{"compound": "clean Ru(0001) surface", "system": "N atom (in C8H24N4Ta; bonded to 2 C and Ta, and to Ru of the surface; one of 3 alike) of the adsorbed product of the step Ta(NMe2)5 → Ta(NMe2)4* + NMe2*, surface coverage 0.99 nm⁻²", "method": "PBEsol ΔSCF on r²SCAN+rVV10 geometries", "remark": "its lab check passed, but had no case like this; the product may have lower forms", "nitrogen 1s electron binding energy below the Fermi level after calibration against a single experimental peak [eV]": 399.19}
{"compound": "(101) face of alpha-cristobalite SiO2 carrying 4.9 hydroxyls per square nanometre as single silanols", "system": "N atom (in a molecule with no bond to the surface; bonded to 3 H; accepting an H bond from O, donating an H bond to O) of intact adsorbed NH3, surface coverage 0.61 nm⁻²", "method": "PBEsol ΔSCF on r²SCAN+rVV10 geometries", "remark": "its lab check passed, but had no case like this", "N 1s core-electron binding energy (CEBE) from the adsorbate-free substrate's vacuum level on a scale anchored to one measured line [eV]": 405.80}
{"compound": "O(2×1)/Mo(110) with threefold-hollow adsorption at θ_O = 0.5", "system": "N atom (in C2H6N; bonded to 2 C, and to 2 Mo of the surface) of reacted Ta(NMe2)5 (split into C8H24N4Ta (on Mo and O) and C2H6N (on Mo)), surface coverage 0.89 nm⁻²", "method": "RPBE ΔSCF on r²SCAN+rVV10 geometries", "remark": "its lab check passed, but had no case like this; other products may be lower", "nitrogen 1s electron binding energy below the Fermi level after calibration against a single experimental peak [eV]": 398.40}
{"compound": "clean (100) surface of TiN", "system": "N atom (bonded to 2 C, and to Ti of the surface) of intact adsorbed imidazole, surface coverage 0.86 nm⁻²", "method": "r²SCAN ΔSCF on r²SCAN+rVV10 geometries", "remark": "its lab check passed, but had no case like this; the hole is probably overscreened in this small cell", "nitrogen 1s electron binding energy below the Fermi level after calibration against a single experimental peak [eV]": 399.95, "ΔBE(N 1s) vs. the substrate peak [eV]": 2.73, "screening component of the substrate-referenced nitrogen 1s binding-energy shift [eV]": 0.74}
{"compound": "β-Si3N4(0001) surface with 6.0 NH2 and 6.0 NH groups per nm²", "system": "surface N atom (bonded to 2 H and 2 Si; donating 2 H bonds to N; 1.4 Å below the adsorbate-free surface's top heavy atom) beside intact adsorbed TiI4, surface coverage 0.67 nm⁻²", "method": "r²SCAN ΔSCF on r²SCAN+rVV10 geometries", "remark": "its lab check passed, but had no case like this; a bond of the surface opens", "N 1s core-electron binding energy (CEBE) from the adsorbate-free substrate's vacuum level on a scale anchored to one measured line [eV]": 403.05, "ΔBE(N 1s) vs. the substrate peak [eV]": 2.63, "initial-state N 1s chemical shift referenced to the substrate signal [eV]": 2.19, "screening component of the substrate-referenced nitrogen 1s binding-energy shift [eV]": 0.44}
{"compound": "m-phase HfO2(010) film between TiN(001) contacts with 3.7 added oxygen atoms per square nanometer", "system": "N atom (bonded to 5 Ti at 2.08 to 2.19 Å; 2.9 Å from the defect's centre; in the electrode's outer plane) at F on N's site (in the electrode's outer plane) in a stack", "method": "PBEsol ΔSCF on r²SCAN geometries", "remark": "atoms' shifts narrowly missed their lab check; one small model of the interface", "N 1s CEBE (zero at EF, scale calibrated to one measured line) [eV]": 396.65, "N 1s XPS chemical shift from the mean line of the electrode interior in the defect-free stack [eV]": -0.72, "N 1s binding energy shift due to initial-state effects, relative to the line averaged over the electrode interior before the defect is introduced [eV]": -0.64, "screening contribution to the N 1s binding-energy shift, referenced to the average inside the electrode of the defect-free stack [eV]": -0.08}
{"compound": "amorphous Al2O3 surface with OH at an areal density of 7.2 nm⁻²", "system": "N atom (bonded to 2 H and N, and to Al of the surface) of intact adsorbed N2H4, surface coverage 0.90 nm⁻²", "method": "PBEsol ΔSCF on r²SCAN+rVV10 geometries", "remark": "one small patch, and a learned potential made the glass; the surface is metastable, as it has a lower form", "N 1s core-electron binding energy (CEBE) from the adsorbate-free substrate's vacuum level on a scale anchored to one measured line [eV]": 407.02}
{"compound": "CoSi2(111) without adsorbates, its outer trilayer consisting of one Co plane between two Si planes", "system": "N atom (in C3H10AlN; bonded to 3 C and Al) of reacted AlH3(NMe3) (split into C3H11AlN (on Co and Si) and H (on Co)), surface coverage 0.91 nm⁻²", "method": "RPBE ΔSCF on r²SCAN+rVV10 geometries", "remark": "its lab check passed, but had no case like this; other products may be lower; the hole is probably overscreened in this small cell", "nitrogen 1s electron binding energy below the Fermi level after calibration against a single experimental peak [eV]": 401.40}
{"compound": "gaseous tris(dimethylamido)aluminium (Al(NMe2)3)", "system": "N atom (bonded to 2 C and Al; one of 3 alike), isolated molecule", "method": "PBEsol ΔSCF on r²SCAN+rVV10 geometries", "remark": "its lab check passed, but lacked some of these elements", "N 1s CEBE (vs. vacuum, calibrated to one measured line) [eV]": 403.59, "shift in N 1s core ionisation energy relative to nitrogen attached to 3 H in NH3 gas [eV]": -1.93}
{"compound": "NH2/H-terminated AlN(10-10) (one NH2 on each top-layer Al, one H on each top-layer N)", "system": "surface N atom (bonded to 3 Al, and to Al of the adsorbate; 1.7 Å below the adsorbate-free surface's top heavy atom) beside the adsorbed product of the step N-H* + AlCl3 → N-AlCl2* + HCl, surface coverage 1.08 nm⁻²", "method": "r²SCAN ΔSCF on r²SCAN+rVV10 geometries", "remark": "its lab check passed, but had no case like this; the product may have lower forms", "N 1s core-electron binding energy (CEBE) from the adsorbate-free substrate's vacuum level on a scale anchored to one measured line [eV]": 401.20, "ΔBE(N 1s) vs. the substrate peak [eV]": 0.34, "initial-state N 1s chemical shift referenced to the substrate signal [eV]": 0.24, "screening component of the substrate-referenced nitrogen 1s binding-energy shift [eV]": 0.10}
{"compound": "gaseous 1,3-diisopropyltriazene (Htriaz)", "system": "N atom (bonded to H, N and C), molecule in isolation", "method": "r²SCAN ΔSCF on r²SCAN+rVV10 geometries", "N 1s CEBE (vs. vacuum, calibrated to one measured line) [eV]": 405.40, "shift in N 1s core ionisation energy relative to nitrogen attached to 3 H in NH3 gas [eV]": -0.12, "N 1s BE shift, initial-state part (reference: N bonded to 3 H in gas-phase NH3) [eV]": 1.58, "final-state contribution to the N 1s core-level shift relative to N bonded to 3 H in gas-phase NH3 [eV]": -1.70}
{"compound": "bare Cu(111)", "system": "N atom (in C4H13AlN; bonded to 3 C and Al) of reacted AlH3(NEtMe2) (split into C4H13AlN (on Cu) and H (on Cu)), coverage 1.14 per nm²", "method": "RPBE ΔSCF on r²SCAN+rVV10 geometries", "remark": "its lab check passed, but had no case like this; other products may be lower; the hole is probably overscreened in this small cell", "nitrogen 1s electron binding energy below the Fermi level after calibration against a single experimental peak [eV]": 401.25}
{"compound": "TiN(001)/a-Al2O3/TiN(001) (+5.2 O/nm²)", "system": "N atom (bonded to 6 Ti at 2.07 to 2.42 Å; 2.2 Å into the electrode from the electrode's outer plane) in a stack", "method": "PBEsol ΔSCF on r²SCAN geometries", "remark": "atoms' shifts narrowly missed their lab check; one small model of the interface; the stack has a lower, rebuilt form", "N 1s CEBE (zero at EF, scale calibrated to one measured line) [eV]": 397.15, "relative N 1s binding energy (mean line inside the electrode set to zero) [eV]": -0.35, "initial-state contribution to the N 1s core-level shift relative to the mean line inside the electrode [eV]": -0.25, "final-state component of the N 1s CLS (vs. mean line in the electrode interior) [eV]": -0.10}
{"compound": "bare Si(100), with buckled dimers (p(2×2))", "system": "N atom (bonded to 2 C and Ta, and to Si of the surface; N-C 1.48 Å, N-Ta 2.47 Å, N-surface Si 1.89 Å) of intact adsorbed Ta(NMe2)5, coverage 0.85 per nm²", "method": "r²SCAN ΔSCF on r²SCAN+rVV10 geometries", "remark": "its lab check passed, but had no case like this; partly dissociated, with a bond stretched by over 18%; at best metastable, as a reacted form is lower", "N 1s core-electron binding energy (CEBE) from the adsorbate-free substrate's vacuum level on a scale anchored to one measured line [eV]": 404.71}
{"compound": "hydroxylated monoclinic HfO2(-111), with 2.3 terminal OH and 2.3 bridging OH per nm²", "system": "N atom (bonded to 2 C and Zr; one of 2 alike) of intact adsorbed Zr(NMe2)4, coverage 0.76 per nm²", "method": "r²SCAN ΔSCF on r²SCAN+rVV10 geometries", "remark": "its lab check passed, but had no case like this; at best metastable, as a reacted form is lower", "N 1s core-electron binding energy (CEBE) from the adsorbate-free substrate's vacuum level on a scale anchored to one measured line [eV]": 402.67}
{"compound": "gaseous tert-butylhydrazine (tBuNHNH2)", "system": "N atom (bonded to 2 H and N), molecule in isolation", "method": "PBEsol ΔSCF on r²SCAN+rVV10 geometries", "N 1s CEBE (vs. vacuum, calibrated to one measured line) [eV]": 405.47, "shift in N 1s core ionisation energy relative to nitrogen attached to 3 H in NH3 gas [eV]": -0.05}
{"compound": "hydroxylated monoclinic ZrO2(-111), with 4.5 bridging OH per nm²", "system": "N atom (in C12H33HfN4; bonded to H, 2 C and Hf; donating an H bond to O) of reacted Hf(NEtMe)4 (turned into C12H33HfN4 (with H from the slab, on O and Zr)), coverage 0.75 per nm²", "method": "PBEsol ΔSCF on r²SCAN+rVV10 geometries", "remark": "its lab check passed, but had no case like this; other products may be lower", "N 1s core-electron binding energy (CEBE) from the adsorbate-free substrate's vacuum level on a scale anchored to one measured line [eV]": 403.95}
{"compound": "clean (110) surface of RuAl", "system": "N atom (bonded to 2 H and C, and to Ru of the surface) of intact adsorbed tBuNH2, surface coverage 1.00 nm⁻²", "method": "RPBE ΔSCF on r²SCAN+rVV10 geometries", "remark": "its lab check passed, but had no case like this", "nitrogen 1s electron binding energy below the Fermi level after calibration against a single experimental peak [eV]": 399.76}
{"compound": "bare C54-TiSi2(001)", "system": "N atom (bonded to N, and to Si and 2 Ti of the surface; one of 2 alike) of intact adsorbed N2, coverage 0.64 per nm²", "method": "RPBE ΔSCF on r²SCAN+rVV10 geometries", "remark": "its lab check passed, but had no case like this; the thin slab distorts; the surface is metastable, as it has a lower form; a bond of the surface opens", "nitrogen 1s electron binding energy below the Fermi level after calibration against a single experimental peak [eV]": 398.10}
{"compound": "monoclinic ZrO2(010) between TiN(001) electrodes", "system": "mean line of the regular N atoms inside the electrode in a stack", "method": "r²SCAN ΔSCF", "remark": "one small model of the interface; the stack has a lower, rebuilt form", "N 1s CEBE (zero at EF, scale calibrated to one measured line) [eV]": 397.03}
{"compound": "amorphous InGaZnO4 surface with OH at an areal density of 6.9 nm⁻²", "system": "N atom (bonded to 2 C and Ti, and to Ga of the surface) of intact adsorbed Ti(NMe2)4, surface coverage 0.86 nm⁻²", "method": "r²SCAN ΔSCF on r²SCAN+rVV10 geometries", "remark": "its lab check passed, but had no case like this; one small patch, and a learned potential made the glass; the surface is metastable, as it has a lower form", "N 1s core-electron binding energy (CEBE) from the adsorbate-free substrate's vacuum level on a scale anchored to one measured line [eV]": 403.25}
{"compound": "gaseous tetrakis(ethylmethylamido)titanium (Ti(NEtMe)4)", "system": "N atom (bonded to 2 C and Ti; one of 4 alike), molecule in isolation", "method": "r²SCAN ΔSCF on r²SCAN+rVV10 geometries", "N 1s CEBE (vs. vacuum, calibrated to one measured line) [eV]": 402.60, "shift in N 1s core ionisation energy relative to nitrogen attached to 3 H in NH3 gas [eV]": -2.92, "N 1s BE shift, initial-state part (reference: N bonded to 3 H in gas-phase NH3) [eV]": -0.38, "final-state contribution to the N 1s core-level shift relative to N bonded to 3 H in gas-phase NH3 [eV]": -2.54}
{"compound": "clean (110) surface of NiAl", "system": "N atom (bonded to 2 C and Si) of intact adsorbed SiH2(NMe2)2, surface coverage 1.08 nm⁻²", "method": "RPBE ΔSCF on r²SCAN+rVV10 geometries", "remark": "its lab check passed, but had no case like this; the hole is probably overscreened in this small cell", "nitrogen 1s electron binding energy below the Fermi level after calibration against a single experimental peak [eV]": 398.88}
{"compound": "clean Ir(111) surface", "system": "N atom (bonded to 3 C, and to Ir of the surface) of intact adsorbed NMe3, surface coverage 0.98 nm⁻²", "method": "RPBE ΔSCF on r²SCAN+rVV10 geometries", "remark": "its lab check passed, but had no case like this", "nitrogen 1s electron binding energy below the Fermi level after calibration against a single experimental peak [eV]": 400.07}